GaZn2CuTe4 (I-42m, tetragonal), (100) in-plane biaxial strain of -0.8% by HSE06 -> volume 28 Å³ per atom
Al5Co4Ru (P4/mmm, tetragonal) by optB88-vdW (remark: doubtful: it includes the strain energy of another functional's geometry) -> energy of formation -0.6 eV per atom
Ta2NbRu2Cu (P4mm) by WC -> density of states within about 0.2 eV of the Fermi level 0.769 states/eV per atom
AgAl2Sc3Se8 (R3m, rhombohedral) by BEEF-vdW -> energy of formation -1.2 eV per atom